Crystal	Case	Method	Remark	Co 2p3/2 relative binding energy (substrate line set to zero) [eV]	Initial-state Co 2p3/2 chemical shift referenced to the substrate signal [eV]	Final-state (screening) contribution to the Co 2p3/2 binding energy shift from the substrate line [eV]
clean Co(0001) surface	surface Co atom (bonded to H and 9 Co; 0.1 Å above the adsorbate-free surface's top heavy atom) beside intact adsorbed SiH(NMe2)3, surface coverage 1.19 nm⁻²	r2SCAN ΔSCF on r2SCAN+rVV10 geometries	its lab check passed, but had no case like this; at best metastable, as a reacted form is lower; about the mean of a spin-split line	-0.11	-0.23	0.12